Simulation summary

formula, space group, case, theory, remark, "distance from the Cd atom to its nearest neighbour, C (charge +2) [Å]", displacement of the Cd atom from the lattice site (charge +2) [Å], "distance from the Cd atom to its nearest neighbour, N (charge -1) [Å]", displacement of the Cd atom from the lattice site (charge -1) [Å], "distance from the Cd atom to its nearest neighbour, N (charge -2) [Å]", displacement of the Cd atom from the lattice site (charge -2) [Å]
Si2CN4, Aea2, Cd on Si's site, r²SCAN, this charge state isn't settled, 2.12, 1.12, 2.12, 0.41, 2.12, 0.51